Task: estimate the PET-OMat-S (machine-learned potential) result for an isolated sheet of SnZrSe4 (-1.2% in-plane biaxial strain).
Answer: E_strain 2.663 meV atom⁻¹ and average in-plane stress (tensile positive) -0.850 N/m

Task: estimate the DFT (PBE) result for face-centered cubic gold (+3% (001) biaxial strain) (remark: doubtful).
Answer: E_strain 2.090 meV atom⁻¹

Task: estimate the DFT (PBE) result for Cu2AgGe (#6) (-3% strain applied along the [010] axis) (remark: doubtful).
Answer: E_strain 2.870 meV atom⁻¹

Task: estimate the DFT (PBE) result for Cd2MgO3 (#164) (+2% (0001) biaxial strain).
Answer: E_strain 6.407 meV atom⁻¹ and average in-plane normal stress (+ tensile, − compressive) 4.240 GPa

Task: estimate the MACE-MPA-0 (machine-learned potential) result for ordered Mg0.25Cd0.25Zn0.5O (#38) (+2% strain along [100], no Poisson relaxation).
Answer: E_strain 2.829 meV atom⁻¹ and tension-positive uniaxial stress 3.195 GPa

Q: What does r2SCAN meta-GGA give for PtRbCsI6 (#216) (-2.4% (111) biaxial strain)?
A: The E_strain is 4.344 meV atom⁻¹ and the average in-plane normal stress (+ tensile, − compressive) is -0.728 GPa.

Task: estimate the PET-OMat-S (machine-learned potential) result for ordered Zr0.5Ti0.5NbN2 (#160) (+2% (0001) biaxial strain).
Answer: E_strain 8.388 meV atom⁻¹ and average in-plane normal stress (+ tensile, − compressive) 6.282 GPa

Task: estimate the MACE-MPA-0 (machine-learned potential) result for ordered SnS0.75Se0.25 (#65) (biaxially strained by +2.25% in the (001) plane, cell otherwise fixed).
Answer: E_strain 9.447 meV atom⁻¹ and average in-plane normal stress (+ tensile, − compressive) 2.487 GPa

Task: estimate the MACE-MPA-0+D3(BJ) (machine-learned potential) result for zirconium orthogermanate (#119) (biaxially strained by +4.5% in the (110) plane, cell otherwise fixed).
Answer: E_strain 53.93 meV atom⁻¹ and average in-plane normal stress (+ tensile, − compressive) 13.75 GPa

Q: What does SevenNet-0 (machine-learned potential) give for 4H-carborundum (biaxially strained by -2.4% in the (0001) plane, cell otherwise fixed)?
A: The E_strain is 21.44 meV atom⁻¹ and the average in-plane normal stress (+ tensile, − compressive) is -14.51 GPa.

Q: What does DFT (PBEsol) give for ThCr2Si2-type Co2LaP2 (+3% (110) biaxial strain) (remark: doubtful)?
A: The E_strain is 17.09 meV atom⁻¹.

Q: What does r2SCAN+SOC give for ZrO2 (P42/nmc) (+3% biaxial strain in the (001) plane)?
A: The E_strain is 34.75 meV atom⁻¹ and the average in-plane normal stress (+ tensile, − compressive) is 15.68 GPa.

Q: What does r2SCAN+D3(BJ) give for tetradymite-type Sb2SeTe2 (R-3m) (-1.6% biaxial strain in the (0001) plane)?
A: The E_strain is 4.464 meV atom⁻¹ and the average in-plane normal stress (+ tensile, − compressive) is -1.444 GPa.

Task: estimate the MACE-MPA-0 (machine-learned potential) result for CoNi3 (Cmmm) (+2% biaxial strain in the (001) plane).
Answer: E_strain 11.12 meV atom⁻¹ and average in-plane normal stress (+ tensile, − compressive) 7.895 GPa

Q: What does DFT (PBEsol) give for magnesium metagermanate (#12) (biaxially strained by +3% in the (001) plane, cell otherwise fixed)?
A: The E_strain is 13.29 meV atom⁻¹ and the average in-plane normal stress (+ tensile, − compressive) is 6.505 GPa.

Task: estimate the SevenNet-l3i5 (machine-learned potential) result for Al6WZr (#12) (biaxially strained by +2% in the (001) plane, cell otherwise fixed).
Answer: E_strain 10.61 meV atom⁻¹ and average in-plane normal stress (+ tensile, − compressive) 4.990 GPa